crystal & theory & activation energy from the adsorbed reactant [eV] \\
\hline
CH2CH(ads) → C2H2(ads) + H(ads) on the Ru(10-11) surface & RPBE//rev-vdW-DF2 & 0.19 \\